r2SCAN meta-GGA run on Mn3Zn5 (Cmmm) finished: C11 = 128 GPa, C12 = 55.5 GPa, C13 = 95.7 GPa, C22 = 149 GPa, C23 = 69.1 GPa, C33 = 106 GPa
r2SCAN+rVV10 run on FrK2Au3Sb2 (R-3m) finished: mean Bader charge on francium atoms = 0.72 e, mean Bader charge on potassium atoms = 0.78 e, mean Bader charge on gold atoms = -0.53 e, mean Bader charge on antimony atoms = -0.35 e
r2SCAN meta-GGA run on Li2Mn3PuS6 (C2/m) finished: magnetization M = 0.0 Bohr magnetons per atom
r2SCAN meta-GGA run on Mn2Rh3Si (Cmmm) finished: G = 95.8 GPa, Young modulus = 248 GPa, Poisson's ratio (μ) = 0.29, crystal density = 9.16 g/cm3, inverse volume compressibility = 199 GPa, universal elastic anisotropy (AU) = 0.06
r2SCAN meta-GGA run on SrLaB12 (Fm-3m) finished: C11 = 468 GPa, C12 = 18.3 GPa, C44 = 90.4 GPa
r2SCAN+U run on MnGeTeO6 (P-31c) finished: Ge NQCC (absolute value) = 9.90 MHz, position of the highest-frequency peak in the germanium NQR spectrum = 1.65 MHz, Vzz(Te) = 4.38 ×10²¹ V/m², η of the EFG at Te = 0.00, Vzz(O) = -11.2 ×10²¹ V/m², η of the EFG at O = 0.75
r2SCAN meta-GGA run on Ba2EuReO6 (I4/m) finished: shortest Re–O bond length = 1.94 Å, shortest Eu–O bond length = 2.33 Å, shortest Ba–O bond length = 2.83 Å
r2SCAN meta-GGA run on LaMg2Co9 (R-3m) finished: μ_La = -0.23 μB, μ_Mg = -0.10 μB
r2SCAN shifted to the HSE06 gap run on CaLa2HfO6 (P21/c) finished: threshold energy for direct absorption of 1 per micrometer = 6.49 eV, calculated absorption threshold measured from the band-gap energy = 0.13 eV, threshold energy for direct absorption of 10 per micrometer = 6.71 eV, optical absorption coefficient for vertical transitions at a wavelength of 589 nm = 0.00 per μm, ideal solar cell efficiency for a 0.5 μm thick absorber with direct absorption only = 0.0 %
r2SCAN+rVV10 run on HgCd2In2Br6 (P2/m) finished: free-carrier plasma frequency = 1.62 eV, vF,rms = 9.07 ×10⁵ m/s, product of resistivity and mean free path = 180 ×10⁻¹⁶ Ω m², minimum plasma energy ħω_p = 0.51 eV, Drude plasma energy (maximum over directions) = 2.70 eV, resistivity scaling figure of merit ρλ for the best axis = 67.1 ×10⁻¹⁶ Ω m²
r2SCAN meta-GGA run on Sr2YAsO6 (Fm-3m) finished: bulk modulus B0 = 159 GPa
r2SCAN+rVV10 run on Cs2U3Se8 (C2/m) finished: E_f = -1.4 eV/atom
r2SCAN meta-GGA run on YRuCu (Cmcm) finished: interband part of Im ε(ω) at a photon energy of 0.5 eV = 54, interband part of Im ε(ω) at a photon energy of 0.75 eV = 35, interband part of Im ε(ω) at a photon energy of 1 eV = 33, interband part of Im ε(ω) at a photon energy of 1.25 eV = 38, interband part of Im ε(ω) at a photon energy of 1.5 eV = 31, interband part of Im ε(ω) at a photon energy of 2 eV = 19
r2SCAN meta-GGA run on HgMn4PaS8 (R3m) finished: electron occupation of the 5d subshell per mercury atom = 9.9, DOS-weighted average of E − EF over occupied Hg 5d states = -7.15 eV, electron occupation of the 3d subshell per manganese atom = 5.3, DOS-weighted average of E − EF over occupied Mn 3d states = -3.09 eV, electron occupation of the 6d subshell per protactinium atom = 2.7, electron occupation of the 5f subshell per protactinium atom = 1.7
HSE06 hybrid DFT run on Sc2BrCl3 (C2/m) finished: calculated Eg (direct) = 0.86 eV
r2SCAN+rVV10 run on C16H12ClFO2S (P-1) finished: shortest C–H bond length = 1.08 Å, shortest C–F bond length = 1.35 Å, shortest C–O bond length = 1.37 Å, distance between nearest carbon atoms = 1.38 Å, shortest O–S bond length = 1.49 Å, shortest C–Cl bond length = 1.74 Å